Calculated properties

Within HSE06, HfTi₂SiC₄ (#156) is found to have a calculated minimum direct band gap of 1.546 eV and a harmonic mean of the directional hole effective masses of 1.176 m₀.